Computed values

Within r2SCAN, tetragonal IrCoMn4Si2 (space group P-4m2) is found to have an abs. cross section per particle volume (small sphere in water, 400–700 nm) of 10 μm²/μm³ and an abs. cross section per particle volume (small sphere in water, 700–1350 nm) of 4.0 μm²/μm³. cubic AlRuCoV (space group F-43m) was studied in r2SCAN, where its abs. cross section per particle volume (small sphere in water, 400–700 nm) equals 6.7 μm²/μm³ and its abs. cross section per particle volume (small sphere in water, 700–1350 nm) equals 2.8 μm²/μm³. Within r2SCAN, hexagonal Ga3Pd2Y3Ge (space group P-62m) is found to have an abs. cross section per particle volume (small sphere in water, 400–700 nm) of 15 μm²/μm³ and an abs. cross section per particle volume (small sphere in water, 700–1350 nm) of 3.7 μm²/μm³. Within r2SCAN, monoclinic CuY6S5 (space group C2/m) is found to have an abs. cross section per particle volume (small sphere in water, 400–700 nm) of 38 μm²/μm³ and an abs. cross section per particle volume (small sphere in water, 700–1350 nm) of 6.5 μm²/μm³. Within r2SCAN, WRu3 (space group Pmmn) is found to have an abs. cross section per particle volume (small sphere in water, 400–700 nm) of 7.3 μm²/μm³ and an abs. cross section per particle volume (small sphere in water, 700–1350 nm) of 3.0 μm²/μm³. Within r2SCAN, tetragonal Zn5Ni4Nb (space group P4/mmm) is found to have an abs. cross section per particle volume (small sphere in water, 400–700 nm) of 20 μm²/μm³ and an abs. cross section per particle volume (small sphere in water, 700–1350 nm) of 4.9 μm²/μm³. MoPt2-type VPt2 (space group Immm) was studied in r2SCAN, where its abs. cross section per particle volume (small sphere in water, 400–700 nm) equals 7.5 μm²/μm³ and its abs. cross section per particle volume (small sphere in water, 700–1350 nm) equals 3.0 μm²/μm³. tetragonal Ga3InCu4Y2 (space group P-4m2) was studied in r2SCAN, where its abs. cross section per particle volume (small sphere in water, 400–700 nm) equals 24 μm²/μm³ and its abs. cross section per particle volume (small sphere in water, 700–1350 nm) equals 4.6 μm²/μm³. Within r2SCAN, Ir2CuGa2 (space group P4/mbm) is found to have an abs. cross section per particle volume (small sphere in water, 400–700 nm) of 18 μm²/μm³ and an abs. cross section per particle volume (small sphere in water, 700–1350 nm) of 5.4 μm²/μm³. Within r2SCAN, tetragonal PdRh3Ca2Ge4 (space group P-4m2) is found to have an abs. cross section per particle volume (small sphere in water, 400–700 nm) of 29 μm²/μm³ and an abs. cross section per particle volume (small sphere in water, 700–1350 nm) of 4.3 μm²/μm³. Within r2SCAN, tetragonal Pd2Ti3Hf (space group P4mm) is found to have an abs. cross section per particle volume (small sphere in water, 400–700 nm) of 15 μm²/μm³ and an abs. cross section per particle volume (small sphere in water, 700–1350 nm) of 3.8 μm²/μm³. HoRhSi (space group Pnma) was studied in r2SCAN, where its abs. cross section per particle volume (small sphere in water, 400–700 nm) equals 15 μm²/μm³ and its abs. cross section per particle volume (small sphere in water, 700–1350 nm) equals 6.5 μm²/μm³. orthorhombic Ir2RhNpB2 (space group Cmmm) was studied in r2SCAN, where its abs. cross section per particle volume (small sphere in water, 400–700 nm) equals 13 μm²/μm³ and its abs. cross section per particle volume (small sphere in water, 700–1350 nm) equals 4.2 μm²/μm³. RhPd3Sn2 (space group Pmc21) was studied in r2SCAN, where its abs. cross section per particle volume (small sphere in water, 400–700 nm) equals 19 μm²/μm³ and its abs. cross section per particle volume (small sphere in water, 700–1350 nm) equals 4.5 μm²/μm³. Within r2SCAN, rhombohedral PdRhZr6 (space group R-3) is found to have an abs. cross section per particle volume (small sphere in water, 400–700 nm) of 15 μm²/μm³ and an abs. cross section per particle volume (small sphere in water, 700–1350 nm) of 3.6 μm²/μm³. tetragonal Ga3Cu4MgY2 (space group P-4m2) was studied in r2SCAN, where its abs. cross section per particle volume (small sphere in water, 400–700 nm) equals 28 μm²/μm³ and its abs. cross section per particle volume (small sphere in water, 700–1350 nm) equals 4.0 μm²/μm³. cubic Bi3SrBa4O12 (space group Im-3m) was studied in r2SCAN, where its abs. cross section per particle volume (small sphere in water, 400–700 nm) equals 3.4 μm²/μm³ and its abs. cross section per particle volume (small sphere in water, 700–1350 nm) equals 1.2 μm²/μm³. tetragonal GaPtY2 (space group P4/mmm) was studied in r2SCAN, where its abs. cross section per particle volume (small sphere in water, 400–700 nm) equals 18 μm²/μm³ and its abs. cross section per particle volume (small sphere in water, 700–1350 nm) equals 7.8 μm²/μm³. cubic W3Ti (space group Fm-3m) was studied in r2SCAN, where its abs. cross section per particle volume (small sphere in water, 400–700 nm) equals 12 μm²/μm³ and its abs. cross section per particle volume (small sphere in water, 700–1350 nm) equals 5.2 μm²/μm³. Within r2SCAN, tetragonal CuNiCaGe2 (space group I-4m2) is found to have an abs. cross section per particle volume (small sphere in water, 400–700 nm) of 20 μm²/μm³ and an abs. cross section per particle volume (small sphere in water, 700–1350 nm) of 8.8 μm²/μm³. Within r2SCAN, cubic NiCoTiMg (space group F-43m) is found to have an abs. cross section per particle volume (small sphere in water, 400–700 nm) of 12 μm²/μm³ and an abs. cross section per particle volume (small sphere in water, 700–1350 nm) of 4.9 μm²/μm³. triclinic PtRh3W (space group P-1) was studied in r2SCAN, where its abs. cross section per particle volume (small sphere in water, 400–700 nm) equals 7.6 μm²/μm³ and its abs. cross section per particle volume (small sphere in water, 700–1350 nm) equals 2.4 μm²/μm³. Within r2SCAN+rVV10, tetragonal PtScBa (space group P4/nmm) is found to have an abs. cross section per particle volume (small sphere in water, 400–700 nm) of 32 μm²/μm³ and an abs. cross section per particle volume (small sphere in water, 700–1350 nm) of 6.1 μm²/μm³. Within r2SCAN, orthorhombic BiPtPd2 (space group Pmma) is found to have an abs. cross section per particle volume (small sphere in water, 400–700 nm) of 14 μm²/μm³ and an abs. cross section per particle volume (small sphere in water, 700–1350 nm) of 3.5 μm²/μm³.